Simulation summary

Crystal, System, Method, Remark, Result
a regular Si-O bond near the interface of Al2O3 on Si(001), "0.0 Å into the Si from interface 1, the upper (001) face of Si against Al2O3, total charge 0, reaction: Si-O + HF → Si-F + H-O", r²SCAN+rVV10, one path at one site in one model; not checked against measurements, energy of the initial state relative to the neutral site alone and HF in the gas -0.75 eV; energy of the transition state relative to the neutral site alone and HF in the gas 1.56 eV; energy of the final state relative to the neutral site alone and HF in the gas 0.59 eV
O vacancy near the nitrided SiO2/4H-SiC interface (polar faces), "2.3 Å into the amorphous SiO2 from interface 1, the Si face, (0001), of 4H-SiC against nitrided SiO2, total charge 0, reaction: among the atoms of Si-Si + HF, a step that breaks Si-Si and F-H and forms Si-H, Si-H and Si-F", r2SCAN, one path at one site in one model; not checked against measurements, energy of the initial state relative to the neutral site alone and HF in the gas 0.03 eV; energy of the final state relative to the neutral site alone and HF in the gas 0.18 eV
near-interface O vacancy in the Al-doped HfO2/SiO2/Si(001) gate stack, "0.8 Å into the amorphous SiO2 from interface 2, the first interface of SiO2 with HfO2, total charge 0, reaction: Si-Si + HF → Si-F + H-Si", r2SCAN, one path at one site in one model; may include a change elsewhere in the stack; not checked against measurements, energy of the initial state relative to the neutral site alone and HF in the gas -0.17 eV; energy of the transition state relative to the neutral site alone and HF in the gas 0.62 eV; energy of the final state relative to the neutral site alone and HF in the gas -1.66 eV
O vacancy in the vicinity of the a-SiO2/a-La2O3 interface, "5.9 Å into the amorphous SiO2 from interface 1, total charge 0, reaction: Si-Si + HF → Si-F + H-Si", r2SCAN, one path at one site in one model; an end point may not be fully relaxed; not checked against measurements, energy of the initial state relative to the neutral site alone and HF in the gas -0.28 eV; energy of the transition state relative to the neutral site alone and HF in the gas 0.67 eV; energy of the final state relative to the neutral site alone and HF in the gas -2.13 eV
oxygen vacancy near the interface between a HfO2/SiO2 stack and Si0.75Ge0.25(001) strained to the silicon lattice, "0.7 Å into the amorphous SiO2 from interface 1, the upper (001) face of Si0.75Ge0.25 against SiO2, total charge 0, reaction: Si-Si + HF → Si-F + H-Si", r2SCAN, one path at one site in one model; not checked against measurements, energy of the initial state relative to the neutral site alone and HF in the gas -0.31 eV; energy of the transition state relative to the neutral site alone and HF in the gas 0.79 eV